| compound | space group | system | theory | result |
|---|---|---|---|---|
| Sc2Hf2ZrSi3 | Cmcm | (001) surface | DFT (r2SCAN) | workfunction 3.26 eV |
| Mn3C2 | R-3c | - | DFT (r2SCAN) | ρ$_{calc}$ 6.57 g/cc; decomposition energy ΔE$_{d}$ (compound minus competing phases) 61 meV atom⁻¹; energy of cohesion 4.99 eV atom⁻¹; electronic DOS g(E$_{F}$) 0.24 per eV per atom |
| Ca$_{2}$PtSi$_{3}$ | Fmmm, No. 69 | - | DFT (r2SCAN) | formation energy per atom -0.84 eV atom⁻¹ |
| Ta7B2C6 | P-3m1 | - | DFT (r2SCAN) | G-modulus 222 GPa; modulus of elasticity 546 GPa |